DFT results

When hexagonal ordered Ta0.5Nb0.5C in P-6m2 (+4.5% shear, axes [11-20] and [1-100]) is calculated with r2SCAN, the average DOS within approximately ±0.2 eV of the Fermi level is 0.761 states/eV per atom and the ⟨vF⟩ is 3.566 10⁵ m/s. We ran PBEsol on B20 nickel monosilicide in P2_13 (ε_[001] = -1.2%, uniaxial) and found that its average DOS within approximately ±0.2 eV of the Fermi level is 0.324 states/eV per atom, its elastic strain energy is 0.676 meV/atom and its uniaxial normal stress (compression negative) is -1.250 GPa. We ran LDA on O3-lithium nickel oxide and found that its average DOS within approximately ±0.2 eV of the Fermi level is 0.612 states/eV per atom, its ⟨vF⟩ is 1.627 10⁵ m/s, its spin polarization P close to the Fermi level is 98.41 % and its highest spin moment of any atom is 0.721 μB. When monoclinic zirconium titanium cobalt silicide ZrTiCo2Si4 in Pm (+3% (100) biaxial strain) is calculated with PBE, the average DOS within approximately ±0.2 eV of the Fermi level is 0.548 states/eV per atom. We ran TPSS on rhombohedral TaNbFe4In2 intermetallic in R-3m (-1.2% (0001) biaxial strain) (remark: doubtful) and found that its average DOS within approximately ±0.2 eV of the Fermi level is 0.119 states/eV per atom. We ran vdW-DF2 on Mg2ScTa in Pmm2 (+2% biaxial strain in the (001) plane) and found that its average DOS within approximately ±0.2 eV of the Fermi level is 0.888 states/eV per atom. We ran vdW-DF-cx on In2Ga2AsSb3 in Imm2 (at 0.5 GPa) and found that its average DOS within approximately ±0.2 eV of the Fermi level is 0.493 states/eV per atom. When orthorhombic manganese tin sulfide Mn2SnS4 in Cmmm is calculated with WC (remark: doubtful), the average DOS within approximately ±0.2 eV of the Fermi level is 0.082 states/eV per atom. We ran vdW-DF-cx on trigonal Pb2NiSe2Te in P3m1 and found that its average DOS within approximately ±0.2 eV of the Fermi level is 0.541 states/eV per atom. We ran PBEsol+SOC on a two-dimensional (2D) nanosheet of ZrSeTe and found that its average DOS within approximately ±0.2 eV of the Fermi level is 0.278 states/eV per atom. When L12 PdPt3 is calculated with PBE, the average DOS within approximately ±0.2 eV of the Fermi level is 1.867 states/eV per atom, the ⟨vF⟩ is 2.921 10⁵ m/s, the VRH shear modulus G is 59.68 GPa, the VRH-averaged elastic modulus E is 164.8 GPa, the elastic modulus C11 is 287.1 GPa and the elastic modulus C12 is 202.9 GPa. We ran WC on tetragonal strontium titanium niobium oxide Sr2TiNbO6 in P4/mmm (+1.5% equibiaxial strain in (001), other strain components zero) and found that its average DOS within approximately ±0.2 eV of the Fermi level is 0.198 states/eV per atom. We ran PBEsol on rock-salt mercury telluride in Fm-3m (0.5 GPa) and found that its average DOS within approximately ±0.2 eV of the Fermi level is 0.552 states/eV per atom, its ⟨vF⟩ is 8.833 10⁵ m/s and its enthalpy relative to the P3221 phase is 26.80 meV/atom. When monoclinic tantalum tungsten sulfide Ta2WS6 in Cm (+2.25% equibiaxial strain in (001), other strain components zero) is calculated with PBE+D3(BJ), the average DOS within approximately ±0.2 eV of the Fermi level is 0.548 states/eV per atom, the elastic strain energy is 14.60 meV/atom and the average in-plane normal stress (+ tensile, − compressive) is 5.734 GPa. We ran PBEsol on L12 Pt3Fe in Pm-3m (remark: not the ground state) and found that its average DOS within approximately ±0.2 eV of the Fermi level is 1.173 states/eV per atom, its ⟨vF⟩ is 2.973 10⁵ m/s, its spin polarization P close to the Fermi level is -37.38 %, its VRH shear modulus G is 92.92 GPa, its VRH-averaged elastic modulus E is 248.7 GPa and its elastic modulus C11 is 345.9 GPa. When cubic titanium monoxide is calculated with PBE, the average DOS within approximately ±0.2 eV of the Fermi level is 0.636 states/eV per atom, the ⟨vF⟩ is 5.560 10⁵ m/s and the relative energy E_rel (reference: C2/m structure) is 218.4 meV/atom.